Simulation summary

ZrTi3P2Se4 (#6) by rVV10 => E_f -1.14 eV atom⁻¹
VCr7 (#200) by PBEsol => longitudinal wave velocity of the polycrystalline aggregate 7.393 km s⁻¹, polycrystalline transverse sound velocity 3.809 km s⁻¹, θ_D from elastic constants 562.2 K
Sr2H4SeS3 (#8), uniaxial strain ∥ [001]: -3%, transverse dimensions constant by mBEEF => calculated smallest direct gap 4.141 eV
yttrium pentaphosphide (#11), +1.6% uniaxial deformation along [010] by PBEsol (remark: doubtful: the gap is so narrow that the bands may be crossed or inverted) => calculated smallest direct gap 0.671 eV
ordered Hg0.25Zn0.75S (#8), 1.5 GPa by HSE06 => lowest zone-center optical phonon frequency (negative if imaginary) 35.08 1/cm
HfPt2S2Se4 (#156) by r²SCAN+D3(BJ) (remark: without LO-TO splitting) => highest-frequency Γ mode without LO–TO splitting 323 1/cm
PtNi3Al4 (Im-3m) by PBEsol => calculated energy gap 0.00 eV
CoNi3Ga4Ge4 (#121) by r2SCAN => calculated energy gap 0.00 eV